Simulation summary

With GGA-PBEsol, we obtain for Mn2AlO6 (#162) (remark: without LO-TO splitting) a top optical phonon of 720 cm⁻¹.